Computed values

According to HSE06, a random alloy of CaVxFe1−xO3 (x = 0.75) [Pnma] has a calculated band gap of 1.96 eV.
According to r²SCAN with HSE06 band edges, a missing Ta atom (V_Ta) in LaTa3O9 [C2/m] (Wyckoff position 4i (0.42, 0, 0.26)) (remark: further charges may be stable) has a transition level above valence band (+3/+2) of 0.99 eV, a transition level below conduction band (+3/+2) of 2.80 eV, a transition level above valence band (+2/-1) of 1.39 eV, a transition level below conduction band (+2/-1) of 2.41 eV, a transition level above valence band (-1/-5) of 1.70 eV and a transition level below conduction band (-1/-5) of 2.09 eV.
According to r2SCAN, the (100) surface plane of CaAuGa [Pnma] (outermost layer Ca, subsurface Ga) has a work function of 2.55 eV.
At the r2SCAN level, the (010) surface plane of BaBi6O4(PO4)4 [P-1] (outermost layer a half-occupied layer of O, subsurface a half-occupied layer of O, P, a half-occupied layer of O and O) shows a filled surface states above valence top of 1.00 eV and a tensile surface stress averaged over directions of 0.6 N/m.
At the r²SCAN+rVV10 with HSE06 band edges level, Ho substituting for Sr (Ho_Sr) in BaSr2As2 [P-3m1] (remark: 4f levels left out) shows a transition level above valence band (+1/0) of 1.98 eV and a transition level below conduction band (+1/0) of 0.04 eV.
At the r²SCAN with HSE06 band edges level, Ga on Ca's site in CaGaO(BO3) [Ccc2] shows a zero phonon line (hole capture at charge -1) of 3.85 eV, a relaxation energy (hole capture at charge -1) of 1.57 eV, a mean phonon energy (hole capture at charge -1) of 52 meV, a classical barrier to nonradiative capture (hole capture at charge -1) of 0.83 eV, an emission peak if radiative (hole capture at charge -1) of 2.28 eV and an emission width at 300 K (hole capture at charge -1) of 0.77 eV.
According to r2SCAN, a random alloy of NbxZr1−xB2 (x = 0.5) [P6/mmm] has a formation energy of -0.91 eV/atom.
According to r2SCAN, GdCu2O4 [C2/c] has an energy above hull of 0.0 meV/atom, a cohesive energy of 5.17 eV/atom and a density of 7.43 g/cm³.